Computed values

| Crystal | Case | Functional | Remark | Electron potential energy in vacuum outside the positive polar surface minus that outside the negative one [eV] |
|---|---|---|---|---|
| substrate-free Hf0.5Zr0.5O2 film with a thickness of 4 cation layers, cut parallel to the (101) plane of the polar Pca21 crystal | polar c axis, layer-by-layer Hf/Zr ordering, no adsorbates | r2SCAN+rVV10 | not checked against measurements; it may have no barrier to the lower form; only metastable | -0.95 |